gas-phase dissociative ionization e⁻ + HfMe(OMe) → Hf(OMe)⁺ + CH3 + 2 e⁻ by ωB97M-V//ωB97X-D3(BJ) (remark: not checked against measurements) => thermochemical reaction threshold ΔE(0 K) 9.04 eV
low-density a-InGaZnO4 model with ρ = 5.24 g·cm⁻³, O atom (bonded to 2 In and 1 Ga at 1.84 to 2.14 Å), non-defective cell, melt-quench realization 1 by HSE06 on r2SCAN geometries (remark: such values missed their lab check; a learned potential made the glass; the sign means little, as η is near 1) => oxygen-17 quadrupolar coupling C_Q 4.79 MHz
Bi on free-standing graphene with a quadruple vacancy formed by removing one C and its three nearest neighbours by HSE06+rVV10 on r2SCAN+rVV10 geometries (remark: not checked against measurements; assumes that the spin changes freely) => activation energy for penetration of the sheet from the site where it lands 2.21 eV
CH3C(C)CC(CH2)CH2* + O* -> CH3C(C)CC(CH)CH2* + OH* on Ru (10-15) by RPBE//rev-vdW-DF2 => ΔE‡ from the separately adsorbed reactants 1.72 eV
Σ25 (534)[11-2] symmetric tilt grain boundary in CsCl-type NiAl by RPBE (remark: not checked against measurements; the work of separation may be too high; may not be converged; the cut leaves faces that lie above the crystal's plain ones) => W_sep 2.78 J/m2
gas-phase dissociative electron attachment e⁻ + InHMeCl → InHCl + CH3⁻ by CCSD(T)//ωB97X-D3(BJ) (remark: not checked against measurements) => thermochemical reaction threshold ΔE(0 K) 2.65 eV
amorphous HfO2 film surface with an areal OH density of 6.7/nm², reaction O-H* + AlMe2(OiPr) → O-AlMe2* + iPrOH (AlMe2(OiPr) = isopropoxodimethylaluminium), 1.19 nm² supercell by rev-vdW-DF2//r2SCAN+rVV10 (remark: r2SCAN+rVV10 missed its lab check on barriers; one patch of a glass that a learned potential made) => ETS − E(separated reactants) -2.00 eV
amorphous InGaZnO_x (In/Ga/Zn molar ratio 3/1/1), In atom (bonded to 6 O; 3.94 Å from the defect) at interstitial H (charge +1; as a hydroxyl; nearest metals In at 2.4 Å, In at 2.8 Å, Zn at 2.8 Å, In at 2.8 Å and In at 2.9 Å) by r2SCAN (remark: not checked against measurements; a learned potential made the glass; without the cell's charged background, about 0.2 eV higher per unit of positive charge; with the core hole its sign may differ) => initial-state In 1s core-level binding energy shift relative to the In average in the defect-free film 0.17 eV, initial-state In 1s core-level binding energy shift relative to the same atom in the defect-free structure 0.01 eV
a regular O atom near the interface of amorphous HfO2 on amorphous In2O3, 0.5 Å into the amorphous In2O3 from interface 2, total charge +1, reaction: O-H → H on another O, sought towards the channel's middle by r2SCAN + transition-state theory with a kT/h prefactor (remark: one path at one site in one model; not checked against measurements) => log10(kf/s⁻¹) with zero-point energy correction at 125 °C 9.8, log10(kf/s⁻¹) with zero-point energy correction at 400 °C 11.3
CTa (Fm-3m), vacancy-mediated migration of lithium, substitutional on the Ta site, paired with V_Ta by RPBE on r2SCAN geometries (remark: not checked against measurements; the lowest pair isn't fully relaxed; may not be converged with the cell's size) => vacancy–solute binding energy, positive for attraction -0.22 eV
Be/Sn co-substituted wurtzite AlN with cation-site fractions of 4.17% Be and 4.17% Sn, zero stress, one Al44Be2Sn2N48 special quasirandom structure (SQS) by PBEsol (remark: not checked against measurements) => a 3.118 angstrom, lattice constant c 4.994 angstrom
low-k organosilicate glass (SiCOH) with a 1:1 CH3:Si ratio (Si22C22O33H66 supercell), one Xe atom, in the limiting constriction of one cell, whose centre lies 1.92 Å from the nearest atom of the undistorted network, shortest contact 2.77 Å for Xe···H by r2SCAN+rVV10 (remark: the glass is a bond-switching model) => hopping distance for the barrier crossing 6.1 angstrom, maximum displacement of any glass atom between the initial and final states of the hop 2.6 angstrom, diffusion barrier of that individual hop from its less stable site, with coarser settings 0.66 eV, barrier height of that single hop above the lower of its two minima, at coarser numerical settings 1.12 eV
β-Si3N4 (P63/m), Ge on Si's site, net spin 1 μB at charge -1 and 0 μB at charge -2 by DD-r2SCAN (remark: one charge is never the lowest (negative U); it has rearranged away from the named sites) => (-/2-) CTL above the VBM 4.44 eV, (-/2-) CTL below the CBM 2.52 eV
thermal ALD of rhodium films on the Rh(111) substrate by sequential exposures to [Rh(acac)3] and H2, doses: 10 Pa for 2 s then 100 Pa for 10 s, with 5 s purges, acac: acetylacetonate by a mean-field microkinetic model on optB88-vdW//rev-vdW-DF2 (worse than guessing on published processes) (remark: this model missed its lab check; the model has no sink for the precursor's carbon, so any that stays limits growth) => T_low of the atomic layer deposition window, scanned from 50 to 400 °C 175 °C
bare W(110) surface, reaction Hf(NMe2)4 → C8H23HfN4* + H* (by C-H scission; Hf(NMe2)4 = tetrakis(dimethylamido)hafnium) at a full inhibitor layer of thiophene (bound by thiophene → C4H4S*; 2.7 per nm²), 1.48 nm² supercell by r2SCAN+rVV10 => reacting C–H bond distance at the saddle point 1.66 angstrom, reacting H–W bond distance at the saddle point 2.71 angstrom, reacting C–W bond distance at the saddle point 3.43 angstrom
dried amorphous SiO2, with strained, exposed Si and 1.4 free OH per nm², S atom (in C2H5S; bonded to C, and to Si of the surface; accepting an H bond from O) of reacted EtSH (split into C2H5S (on Si) and H (on O)), coverage 0.69 per nm² by HSE06 ΔSCF on r2SCAN+rVV10 geometries (remark: its lab check passed, but had no case like this; one small patch, and a learned potential made the glass; the surface is metastable, as it has a lower form; other products may be lower) => sulfur 2p3/2 ionisation energy referred to the adsorbate-free surface's vacuum level after calibration against a single measured line 168.27 eV
gaseous MoCp⁺, triplet, cation of: (cyclopentadienyl)molybdenum by ωB97M-V//ωB97X-D3(BJ) => Eel(quintet) − Eel(triplet) 0.21 eV
CSi (P63mc), one Ga atom in place of Si at a (4,4) stacking fault (quadruple Shockley type) on the (0001) plane, 4H crystal, Zhdanov numbers ordered toward the Si face, Q = -1, vs. the same defect on a hexagonal bulk site on the energetically favored side of the polar fault by r2SCAN (VASP) (remark: not checked against measurements; uncertain by about 0.01 eV from the potential step across the fault) => site energy E_site in hexagonal (ABA) stacking at a distance of 0.9 Å from the central plane of the fault in the anion-face direction 0.129 eV, relative energy of the site with local cubic stacking 1.6 Å from the fault midplane on the cation-face side 0.187 eV, relative energy of the site in a cubic-stacked layer 3.5 Å from the fault centre towards the anion-terminated face 0.203 eV, relative energy of the site with local cubic stacking 4.1 Å from the fault midplane on the cation-face side 0.142 eV, relative energy of the site in a cubic-stacked layer 13.5 Å from the fault centre towards the anion-terminated face 0.307 eV
second intermediate in the aqueous cleavage of the Si-O bond of Si(OH)2F-OSiH3 (a cluster model of SiO2) by water, 3 further explicit waters, in pure water, associative path; at this point: adduct by ωB97M-V/SMD//B3LYP-D4 => WBI(Si–O_leaving) 0.67, net atomic charge of the silicon centre from intrinsic atomic orbitals 1.91 e, charge of the departing O atom in the intrinsic atomic orbital basis -1.03 e
amorphous InGaZnO_x (In/Ga/Zn molar ratio 4/2/3), O atom (neighbours Ga at 1.78 Å (which has 4 O), In at 2.05 Å (5 O)), pristine, quenched model 4, 1 eV broadening, energies calibrated against the measured ZnO peak by r2SCAN with a full core hole (remark: such values missed their lab check; a learned potential made the glass) => O K-edge XANES onset energy at σ = 0.25 Mb 530.97 eV, intensity-weighted mean energy of the O K-edge absorption (528–548 eV) 538.25 eV, 1st peak energy in O K-XANES (of 3 peaks) 533.7 eV, E_peak (O K-edge XAS, 2nd of 3 peaks) 537.0 eV, O K-edge photoabsorption peak location (no. 3 of 3) 545.1 eV
silicon-rich hydrogenated amorphous silicon nitride (SiN:H) with 13% H (modelled as Si52N56H16), reaction Si-N + H2O → Si-OH + H-N of one molecule with one Si-N bond, lowest found in a search over such bonds by r2SCAN on r2SCAN+rVV10 geometries (remark: the same calculation in r2SCAN+rVV10 missed its lab check on reaction energies; the glass is a bond-switching model; includes a lasting rearrangement of the glass) => net reaction energy E_rxn (reference: molecule in vacuum and empty glass matrix, negative values favorable) -1.06 eV
cluster of 4 Ag atoms on adsorbate-free Ge(100) in the p(2×2) buckled-dimer reconstruction, most favorable stacked or standing-up configuration by r2SCAN+rVV10 (remark: may include a change of the surface itself; an atom lies within the surface) => closest Ag···Ag contact within the cluster 2.68 angstrom, shortest adsorbate–Ge(surface) distance 2.57 angstrom, Bader net charge on the supported cluster (positive = electron-deficient) 0.31 e, Hirshfeld-partitioned net spin moment on the supported cluster 0.0 μB, cluster–substrate binding energy excluding the relaxation of the detached cluster (positive = bound) 5.97 eV
benzaldehyde adsorbed on bare Mo(110), molecularly adsorbed at 0.89 per nm² by r2SCAN+rVV10 => shortest interfacial C-Mo bond, adsorbate C to substrate Mo 2.17 angstrom, shortest interfacial O-Mo bond, adsorbate O to substrate Mo 1.99 angstrom, largest Δd(C-O) on adsorption 0.150 angstrom, largest change in C-C bond length on adsorption 0.064 angstrom, largest Δd(C-H) on adsorption 0.019 angstrom
(01-12) surface of α-AlF3 at its hexacoordinate site, ligand transfer F* + Hacac → acac* + HF, which hands acac to a top Al atom (originally bonded to 6 F), 1.92 nm² surface cell by RPBE//r2SCAN+rVV10 (remark: not checked against measurements) => binding energy of the reactant on the surface before reaction (negative if bound) -0.99 eV, reaction energy from the separated reactants to the adsorbed products, before desorption -0.63 eV, energy of reaction from isolated reactants to desorbed products, with the surface in its most stable structure found -0.24 eV